formula; system; functional; remark; anharmonic wavenumber (Morse estimate) [cm-1]
(101)-oriented alpha-cristobalite SiO₂ with 4.9 Q3 Si-OH surface sites per nm²; "band of the O-H stretch of hydrogen-bonded OH bonded to Ge (the higher in wavenumber of 2 such; one mode per cell) at the reacting site before the step Ge-O-H* + Hf(NMe2)4 → Ge-O-Hf(NMe2)3* + HNMe2 (earlier: GeCl4 binds at O-H and loses Cl as HCl, then H2O replaces the grafted group's Cl with OH, releasing HCl (three times)), 1.6 nm² surface cell"; r2SCAN+rVV10; "such values missed their lab check in r2SCAN+rVV10; rough for a hydrogen-bonded group"; 3286